Simulation summary

A surface Ga atom (bonded to 3 N, and to Cl of the adsorbate; 0.1 Å below the adsorbate-free surface's top heavy atom; one of 2 alike) beside the adsorbed product of the step MoO2Cl2 → MoO2Cl* + Cl* on pristine GaN (10-10) facet (at a coverage of 1.01/nm²) was studied in r2SCAN+rVV10 (remark: the product may have lower forms), where its minimum Ga–N bond length equals 1.83 angstrom, its longest Ga-N bond distance equals 1.97 angstrom and its length of the Ga-Cl bond to the adsorbed species equals 2.35 angstrom.